| formula | space group | case | functional | mean distance to the closest neighbouring atom [Å] | z_max − z_min of the slab's atomic positions [Å] | shortest nearest-neighbor distance [Å] |
|---|---|---|---|---|---|---|
| Mg2Rh6C | Fm-3m | (111) surface, 4.5 Å film | r2SCAN | 2.175 | 2.558 | 2.000 |